Computed values

compound; space group; system; method; remark; result
Mn2CrSbS6; Cm; -; r2SCAN+rVV10; the magnetic order is undecided; net spin moment 0.00 μB per atom
Ti15Mn8Co8Ga; I4mm; -; DFT-r2SCAN; the magnetic order is undecided; net spin moment 0.01 μB per atom
LaAu3C3; C2/m; -; DFT-r2SCAN; -; "mass density 10.41 g cm⁻³; energy above the convex hull of competing phases 59 meV/atom; cohesive energy 5.68 eV per atom; DOS(E_F) 0.25 per eV per atom"
Cu3Nb2N3S; P1; no spin; r2SCAN+rVV10; -; enthalpy of formation -0.61 eV per atom
Zn2GeO3; Fm-3c; -; DFT-r2SCAN; -; enthalpy of formation -1.42 eV per atom
Ni6PdPt; Fm-3m; -; DFT-r2SCAN; -; "mass density 11.47 g cm⁻³; energy above the convex hull of competing phases 16 meV/atom; cohesive energy 4.74 eV per atom; DOS(E_F) 1.17 per eV per atom"
Cs4BiB3N6; Im-3m; -; DFT-r2SCAN; -; enthalpy of formation 0.02 eV per atom
Mn2CoSi; P4/nmm; (100) surface; DFT-r2SCAN; -; electron work function 4.44 eV